We ran rev-vdW-DF2 on the band of the C-C stretch of CH bonded to two C and Ru (mixed with the bend of CH bonded to two C and Ru; the higher in wavenumber of 2 such; 2 modes per cell) at the reacting site after the step O-H* + RuCp2 → O-Ru(C5H5)* + CpH on α-cristobalite SiO2(101) surface with 4.9 single silanol groups per nm² (1.6 nm² cell) (remark: not checked against measurements; the product may have lower forms) and found that its IR band intensity per simulation cell (electric field along the surface normal) is 0.7 km/mol.